{"compound": "reaction Ni(acac)* → Ni(CH3C(O)CHC(CH2)O)* + H* on Al-terminated Ni2Al3(10-11)", "system": "acac: acetylacetonate", "method": "r2SCAN+rVV10//rev-vdW-DF2", "remark": "this method puts whole depositions too far uphill", "ΔE_r (each adsorbed species calculated separately) [eV]": -0.07}
{"compound": "shorted capacitor of wurtzite Al0.67Sc0.33N (0001) on Ti-ended TiN(111) and under W(110)", "system": "8 cation planes thick, ordered alloy with zigzag chains of the rarer cation, rock-salt TiN and bcc W strained to fit the film, abrupt single-domain model", "method": "PBEsol with a finer k-mesh on r2SCAN+rVV10 geometries", "remark": "not checked against measurements; the bottom electrode is strained by up to 5.6%", "ΔE (P_up state minus P_down state) [J m⁻²]": -1.03}